Computed values

We ran PBEsol+D3(BJ) on AlSiP [P3m1, No. 156] (-1.5% (0001) biaxial strain) and found that its V/N is 20 Å³ per atom.
When ZnSnSb2 [I-42d] (+2.4% biaxial strain in the (001) plane) is calculated with PBEsol, the V/N is 32 Å³ per atom.